First-principles data

1. La4GaSnO (Cmcm): DFT (r2SCAN) mean interband ε″ (800–2500 nm) 26
2. MgHf3Co4 (R-3m): DFT (r2SCAN) μ_0M_s 0.21 T, spin polarization of the density of states at the Fermi level 64 %